Computed values

Formula & Space group & Method & Remark & E_mix (ref. Hf₃Fe₂Ni and Ti₃Fe₂Ni, both P4/mmm) [meV atom⁻¹] \\
\hline
tetragonal HfTi₅Fe₄Ni₂ & No. 139 & LDA & doubtful: it includes the strain energy of another functional's geometry & 24.74 \\